Pb₂ZrTiO₆ (lead zirconium titanium oxide) (R3m), Rh substitutional on Pb (Rh_Pb), 3a site, CN = 9 (O), d_avg = 2.77 Å by r²SCAN => Bader charge of the Rh atom (defect charge +4) 1.48 e, Bader charge of the Rh atom (defect charge +2) 1.52 e, Bader charge of the Rh atom (defect charge +1) 1.27 e, Bader charge of the Rh atom (defect charge 0) 0.83 e, Bader charge of the Rh atom (defect charge -1) 0.53 e
GaAlSb2 (P-4m2), Rh on Ga's site, an ordered alloy by r2SCAN+rVV10 => Bader charge of the Rh atom (defect charge +1) -0.41 e